Hf8InGaAl2N4 in Imm2; DFT-PBEsol; density of states within about 0.4 eV of the Fermi level: 0.329 states/eV per atom; energy of mixing from Hf4GaAlN2 and Hf4InAlN2 in the P-6m2 structure: 6.559 meV/atom
BaPdZn2 in Cmcm, platinum dopant on a palladium site (Pt(Pd)), 1 in 8; DFT (r2SCAN); density of states within about 0.4 eV of the Fermi level: 0.462 states/eV per atom